Calculated properties

Q: What does LDA give for V1 Zn3 (P6_3/mmc, hexagonal)?
A: The density of states within about 0.2 eV of the Fermi level is 0.799 states/eV per atom and the largest spin moment on one atom is 0.998 μB.